DFT results

CaMg3O8 in R-3 / SevenNet-l3i5 (machine-learned potential) / bulk elastic modulus 104 GPa
In₃Al₂As₂Sb₃ in R3m / PBE+D3 / V/N 30.8 Å³/atom
HfGe3O8 in Pmmm / MACE-MPA-0 (machine-learned potential) / V/N 10.5 Å³/atom
Sn₂SeTe in Amm2, ε_biax = +1.5% in the (001) plane / rev-vdW-DF2 / unit-cell edge length a 4.512 Å / b lattice parameter 4.459 Å / length of lattice vector c 12.06 Å / mass per unit volume 6.075 g/cm³ / mean nearest-neighbour distance 2.828 Å / minimum distance from Te to its nearest neighbors 2.939 Å